First-principles data

Crystal, Symmetry, Case, Theory, Remark, Result
MoWSTe2Se, Pmn2_1, under biaxial strain of +3.6% in the (010) plane, PBE+D3(BJ), doubtful: the gap is so narrow that the bands may be inverted, direction-averaged hole mass m_h (harmonic mean) 0.850 m_e
Al3As2Sb, P3m1, -, DFT (PBEsol), -, direction-averaged hole mass m_h (harmonic mean) 0.270 m_e; G_H 33.59 GPa; Hill-averaged Young's modulus 85.82 GPa; stiffness matrix element C11 113.1 GPa; stiffness matrix element C12 43.78 GPa
NbTaO5, Pmc2_1, uniaxially strained by -0.75% along [010], AM05, doubtful, direction-averaged hole mass m_h (harmonic mean) 4.707 m_e
Ga3ScMg2O8, Cm, under biaxial strain of -0.75% in the (001) plane, DFT (PBE), doubtful, direction-averaged hole mass m_h (harmonic mean) 1.937 m_e
Zn4TeSe3, P-43m, -, DFT (PBE), -, direction-averaged hole mass m_h (harmonic mean) 0.196 m_e; G_H 25.81 GPa; Hill-averaged Young's modulus 66.62 GPa; stiffness matrix element C11 75.46 GPa; stiffness matrix element C12 41.78 GPa
InAlO3, R3c, -, PBE+D3, doubtful, direction-averaged hole mass m_h (harmonic mean) 2.603 m_e
YGa4InN6, Cm, -, r2SCAN meta-GGA, doubtful, direction-averaged hole mass m_h (harmonic mean) 0.555 m_e
ZrSSe, -, "sheet, +3% biaxial strain in its plane", rSCAN, -, direction-averaged hole mass m_h (harmonic mean) 0.252 m_e; E_strain 19.13 meV per atom; avg. in-plane σ_2D (tension > 0) 2.406 N/m
ScGe2SbTe5, P3m1, under biaxial strain of +0.75% in the (0001) plane, rev-vdW-DF2, -, direction-averaged hole mass m_h (harmonic mean) 0.136 m_e; E_strain 0.766 meV per atom; average in-plane stress (tensile positive) 0.594 GPa
Ge2SeTe, R-3m, -, DFT (PBE), doubtful: the gap is so narrow that the bands may be inverted, direction-averaged hole mass m_h (harmonic mean) 0.039 m_e
SnHfZrPb3O9, Pm, -, DFT (PBEsol), -, direction-averaged hole mass m_h (harmonic mean) 0.761 m_e
Lu2La2N3F3, Pm, under biaxial strain of -2% in the (001) plane, r2SCAN meta-GGA, -, direction-averaged hole mass m_h (harmonic mean) 1.110 m_e; E_strain 7.506 meV per atom; average in-plane stress (tensile positive) -3.591 GPa
Ta2O5, Cmmm, -, DFT-LDA, -, direction-averaged hole mass m_h (harmonic mean) 2.103 m_e
Al3ScZn2O8, Cm, -, DFT-LDA, doubtful, direction-averaged hole mass m_h (harmonic mean) 1.527 m_e
AuAsP2O7, C2, -, r2SCAN+rVV10, -, direction-averaged hole mass m_h (harmonic mean) 2.134 m_e
HfF2Br2, Cmmm, -, GLLB-SC, doubtful, direction-averaged hole mass m_h (harmonic mean) 1.483 m_e